Calculated properties

GGA-PBEsol run on Sn2Ge5Si [I-42m], +1% biaxial strain in the (001) plane finished: mean atomic volume = 25.5 Å3/atom
PET-OMat-S+D3(BJ) (machine-learned potential) run on monoclinic Lu2GaAlO6 [Cm] finished: mean atomic volume = 11.7 Å3/atom